Within PBE0-D3(BJ) on r²SCAN+rVV10 geometries, one N2 molecule in GeSe2 in the amorphous state (remark: not checked against measurements; a learned potential made the glass; in some cells counted from a lower form of the glass, or the top is approximate, as no saddle converged) is found to have a median diffusion activation energy E_D (5 cells, maximum along the most favourable pathway through the glass, measured from the most stable site) of 0.83 eV. Within PBE0-D3(BJ) on r²SCAN+rVV10 geometries, one H2O molecule in Nb2O5 in the amorphous state (at the limiting aperture of a single model cell, centered 1.68 Å from the closest atom of the undeformed glass, with a nearest contact of 1.69 Å from diffusant H to network O) (remark: not checked against measurements; a learned potential made the glass; bonds of the glass change; for the intact gas, which may also react with the glass; what the saddle joins is unconfirmed; the barrier is only a lower bound for its path; one of the path's saddles is unconfirmed, so the barrier may be too low; a lower path may be missing; counted from a lower form of the glass) is found to have an energy barrier for diffusion along the easiest path through the glass (highest point minus lowest-energy site) of 1.78 eV. Within r²SCAN+rVV10, one H2 molecule in ZnSnO3 in the amorphous state (at the limiting aperture of a single model cell, centered 1.66 Å from the closest atom of the undeformed glass, with a nearest contact of 1.68 Å from diffusant H to network O) (remark: not checked against measurements; a learned potential made the glass; for the intact gas, which may also react with the glass; the gas reacts beyond the saddle; the energy may include a settling of the glass; a lower path may be missing; a lower site may be missing) is found to have an energy barrier for diffusion along the easiest path through the glass (highest point minus lowest-energy site) of 1.47 eV. Within r²SCAN+rVV10, one Ne atom in TiSi2O6 in the amorphous state (at one cell's bottleneck, in a ring of 3 Ti, 4 Si and 7 O atoms, centred 2.22 Å from the nearest atom of the undisturbed glass, closest contact Ne to O 2.40 Å) (remark: not checked against measurements; a learned potential made the glass; counted from a lower form of the glass) is found to have an energy barrier for diffusion along the easiest path through the glass (highest point minus lowest-energy site) of 0.54 eV.